rev-vdW-DF2 run on the reaction AlH2* → AlH* + H* on Ru(0001) (remark: this method puts whole depositions too far uphill) finished: reaction energy (each species adsorbed separately) = -0.13 eV